crystal; space group; functional; spectral width of the hyperbolic regime [eV]; mean ε2 over 800–2500 nm (interband only, no Drude term)
Ir₃ZrCa₂; P6₃/mmc; r²SCAN; 0.00; 31
Pd₂NiTe₄; C2/m; r²SCAN; 0.00; 59